{"compound": "Al2Ga6N5Sb3", "space_group": "R3m, No. 160", "method": "PET-OMAD-S (machine-learned potential)", "volume [A^3/atom]": 16.2}
{"compound": "W3TaS5Te3", "space_group": "P3m1, No. 156", "method": "LDA", "DOS near EF (about ±0.4 eV) [states/eV per atom]": 0.220}
{"compound": "Sc3As2Se", "space_group": "P-3m1, No. 164", "method": "PET-MAD-S 1.6 (machine-learned potential)", "volume [A^3/atom]": 20.5}
{"compound": "Pd2CrO6", "space_group": "C2/m, No. 12", "system": "alternating spin-up and spin-down (110) planes", "method": "HSE06", "magnetic moment [μ_B/atom]": 0.00}